Calculated properties

We ran DD-r²SCAN on a F interstitial in m-ZrO2 (spin magnetic moments of 1 and 0 μB in charge states 0 and -1, respectively, metastable in charge state -1) (remark: such values missed their lab check) and found that its emission width at 0 K (electron capture at charge 0) is 0.66 eV.